harmonic transition-state theory on r2SCAN+rVV10//rev-vdW-DF2 gives dissociation of adsorbed cyclo[CH2CH2CH2CH2CH2CH] into adsorbed cyclo[CH2CH2CH2CH2CHCH] and adsorbed H on the Si/Ti-terminated C54-TiSi2(131) slab (axis convention a < b < c) (remark: the same calculation in rev-vdW-DF2 missed its lab check on barriers) a log10 of the forward rate constant in s⁻¹ at 200 °C of 5.3, a log10 of the forward rate constant in s⁻¹ at 300 °C of 6.8, a log10 of the forward rate constant in s⁻¹ at 400 °C of 7.9 and a log10 of the reverse rate constant in s⁻¹ at 300 °C, per site at unit coverages of 9.5. harmonic transition-state theory on RPBE//rev-vdW-DF2 gives the reaction Al(N(CH3)2)(iPr-amd)* → Al(N(CH3)2)* + iPr-amd* on Al-terminated NiAl(100) (iPr-amd: N,N'-diisopropylacetamidinate) a log10 of the forward rate constant in s⁻¹ at 200 °C of 9.1, a log10 of the forward rate constant in s⁻¹ at 300 °C of 9.8, a log10 of the forward rate constant in s⁻¹ at 400 °C of 10.3 and a log10 of the reverse rate constant in s⁻¹ at 300 °C, per site at unit coverages of 1.9. harmonic transition-state theory on optB88-vdW//rev-vdW-DF2 predicts that HCOOH* → COOH* + H* on Ru(10-15) with 1.2 nm⁻² of preadsorbed 1,3-cyclohexadiene (1.69 nm² cell, chd: 1,3-cyclohexadiene) (remark: the same calculation in rev-vdW-DF2 missed its lab check on clean surfaces' barriers; the saddle is mainly another motion than the bond's breaking) has a log10 of the forward rate constant in s⁻¹ at 200 °C of 11.6, a log10 of the forward rate constant in s⁻¹ at 300 °C of 11.9, a log10 of the forward rate constant in s⁻¹ at 400 °C of 12.1 and a log10 of the reverse rate constant in s⁻¹ at 300 °C, per site at unit coverages of 5.7. harmonic transition-state theory on r2SCAN+rVV10//rev-vdW-DF2 predicts that the reaction Mo(N(CH3)2)2* → Mo(CH3NCH2)(N(CH3)2)* + H* on Mo/Si-terminated tetragonal MoSi2(110) (remark: the same calculation in rev-vdW-DF2 missed its lab check on barriers; the barrier may be too low, as DFT didn't follow the whole path) has a log10 of the forward rate constant in s⁻¹ at 200 °C of 6.7, a log10 of the forward rate constant in s⁻¹ at 300 °C of 7.7, a log10 of the forward rate constant in s⁻¹ at 400 °C of 8.5 and a log10 of the reverse rate constant in s⁻¹ at 300 °C, per site at unit coverages of 6.8. harmonic transition-state theory on rev-vdW-DF2 predicts that the decomposition of surface-bound MoO2Cl2 to surface-bound MoOCl2 and O on Mo(321) with 16.2 coadsorbed B atoms per nm² (cell cross-section 1.11 nm^2) (remark: this method missed its lab check on clean surfaces' barriers; it may split as it lands; the search may have missed a lower arrangement of the layer; may be too fast, as any rise to the separated fragments isn't counted) has a log10 of the forward rate constant in s⁻¹ at 200 °C of 1.5, a log10 of the forward rate constant in s⁻¹ at 300 °C of 3.5 and a log10 of the forward rate constant in s⁻¹ at 400 °C of 5.0. harmonic transition-state theory on RPBE//rev-vdW-DF2 gives the CH2OH* → HCHO* + H* step on the (101) face of Al/Cu-terminated θ-CuAl2 a log10 of the forward rate constant in s⁻¹ at 200 °C of 7.0, a log10 of the forward rate constant in s⁻¹ at 300 °C of 8.0, a log10 of the forward rate constant in s⁻¹ at 400 °C of 8.7 and a log10 of the reverse rate constant in s⁻¹ at 300 °C, per site at unit coverages of 3.7. harmonic transition-state theory on optB88-vdW//rev-vdW-DF2 gives bromine transfer from adsorbed SiHBr to the Si-terminated HfSi(210) surface (b < c < a setting) to form adsorbed SiH (remark: the same calculation in rev-vdW-DF2 missed its lab check on barriers) a log10 of the forward rate constant in s⁻¹ at 200 °C of 12.7, a log10 of the forward rate constant in s⁻¹ at 300 °C of 12.7, a log10 of the forward rate constant in s⁻¹ at 400 °C of 12.7 and a log10 of the reverse rate constant in s⁻¹ at 300 °C, per site at unit coverages of 10.8. harmonic transition-state theory on RPBE//rev-vdW-DF2 gives the reaction Ir(EtCp)(chd)* → Ir(chd)* + (EtCp)* on Ir(211) precovered with 7.7 NH per nm² (1.82 nm² cell, chd: 1,3-cyclohexadiene) (remark: an adsorbate's ring lies on the surface, and has nearly left its metal; may be too fast, as any rise to the separated fragments isn't counted; the reactant is unbound in this method, so this means little) a log10 of the forward rate constant in s⁻¹ at 200 °C of 9.4, a log10 of the forward rate constant in s⁻¹ at 300 °C of 10.1 and a log10 of the forward rate constant in s⁻¹ at 400 °C of 10.6. harmonic transition-state theory on RPBE//rev-vdW-DF2 predicts that the dissociation of Mo(NH3)P(PF3)2* into Mo(NH3)P(PF3)* and PF3* on Mo/N-terminated β-Mo2N(001) (remark: only an estimate, as no saddle converged) has a log10 of the forward rate constant in s⁻¹ at 200 °C of -0.7, a log10 of the forward rate constant in s⁻¹ at 300 °C of 1.7, a log10 of the forward rate constant in s⁻¹ at 400 °C of 3.4 and a log10 of the reverse rate constant in s⁻¹ at 300 °C, per site at unit coverages of 4.2. harmonic transition-state theory on r2SCAN+rVV10//rev-vdW-DF2 predicts that CHCHCCH(O)CH2CH2CC* → CHCHCCH(O)CH2CHCC* + H* on Rh(100) (remark: the same calculation in rev-vdW-DF2 missed its lab check on barriers) has a log10 of the forward rate constant in s⁻¹ at 200 °C of 2.7, a log10 of the forward rate constant in s⁻¹ at 300 °C of 4.6, a log10 of the forward rate constant in s⁻¹ at 400 °C of 5.9 and a log10 of the reverse rate constant in s⁻¹ at 300 °C, per site at unit coverages of 7.3. harmonic transition-state theory on rev-vdW-DF2 gives the reaction Co(iPr-dad)2* → Co(CH3CH(CH3)NCHCNCH(CH3)CH3)(iPr-dad)* + H* on Co/Si-terminated CoSi(100) precovered with 2.6 CH3 per nm² (1.56 nm² cell, iPr-dad: 1,4-diisopropyl-1,4-diazabutadiene) (remark: this method missed its lab check on clean surfaces' barriers; the program warned about an electronic state; may be too fast, as any rise to the separated fragments isn't counted) a log10 of the forward rate constant in s⁻¹ at 200 °C of 6.8, a log10 of the forward rate constant in s⁻¹ at 300 °C of 8.0 and a log10 of the forward rate constant in s⁻¹ at 400 °C of 8.8. harmonic transition-state theory on RPBE//rev-vdW-DF2 predicts that the reaction SiI* + H* → HI* + Si* on Si-terminated TaSi2(10-12) precovered with 7.9 Si per nm² (1.53 nm² cell) (remark: the surface itself rearranges) has a log10(kf/s⁻¹) at 200 °C, per site at unit coverages of -0.2, a log10(kf/s⁻¹) at 300 °C, per site at unit coverages of 2.3 and a log10(kf/s⁻¹) at 400 °C, per site at unit coverages of 4.0.